Simulation summary

We ran DFT (LDA) on the (10-11) surface of lithium uranium nitride (Li₂UN₂) (#164) (slab thickness = 10.5 Å) and found that its magnetic moment per atom is 0.3 μB/atom. We ran DFT (LDA) on the (1 1 0) surface of Au-Cu-In compound AuCuIn (#107) (slab thickness = 9.6 Å) and found that its calculated bandgap energy is 0.0 eV.